DFT results

HSE gives FeSbSe (P2₁/c, No. 14) a computed E_gap of 1.17 eV.
HSE gives CH₃I (Pnma, No. 62) a computed E_gap of 4.45 eV.
r²SCAN predicts that NbPdPt (Pmmm) has a computed E_gap of 0.00 eV.
HSE predicts that KCuTiS3 (P21/m) has a computed E_gap of 0.93 eV.
HSE predicts that K₂SrCr₃H₁₂ (R3̄m, No. 166) has a computed E_gap of 0.00 eV.
HSE gives LiAg₅Br₆ (P3m1, No. 156) a computed E_gap of 2.26 eV.
r²SCAN gives CaIrCu (Imma, No. 74) a computed E_gap of 0.00 eV.
HSE gives RbPbTiCl₆ (P1, No. 1) a computed E_gap of 2.69 eV.
r²SCAN+rVV10 predicts that Ag₂GaTe₃ (Cc, No. 9) has a computed E_gap of 0.00 eV.
HSE gives tungsten pentafluoride (C2/c, No. 15) a computed E_gap of 1.69 eV.
HSE gives ErYO2Te (P21/m) (remark: 4f levels left out) a computed E_gap of 2.60 eV.
HSE gives K₃TaPoSe₃ (R3m, No. 160) a computed E_gap of 2.63 eV.
r²SCAN predicts that YMg4Ag5 (P4/mmm) has a computed E_gap of 0.00 eV.
HSE predicts that C₁₆H₁₆N₄O₄ (P1̄, No. 2) has a computed E_gap of 3.61 eV.
HSE predicts that Na₅GaGe₂ (P2₁/m, No. 11) has a computed E_gap of 0.39 eV.
HSE gives Ba2MnTiO6 (R-3m) a computed E_gap of 3.00 eV.
HSE predicts that MgTiIr2 (Fm-3m) has a computed E_gap of 0.49 eV.
HSE gives Na₃B₆O₁₀Cl (P2₁2₁2₁, No. 19) a computed E_gap of 6.77 eV.
r²SCAN predicts that Ti5Ni6Al (Immm) has a computed E_gap of 0.00 eV.
HSE gives C₂P₄O₄S₄F₄ (P2/c, No. 13) a computed E_gap of 4.96 eV.
HSE predicts that La₉AlGe₃S₂₁ (R3, No. 146) has a computed E_gap of 2.87 eV.
r²SCAN gives CaY4Au5 (P4/mmm) a computed E_gap of 0.00 eV.
HSE predicts that Li₃CuNb₄O₁₂ (P1, No. 1) has a computed E_gap of 2.61 eV.
HSE gives Na₃Ba₃SbAs₂ (P6̄2m, No. 189) a computed E_gap of 1.49 eV.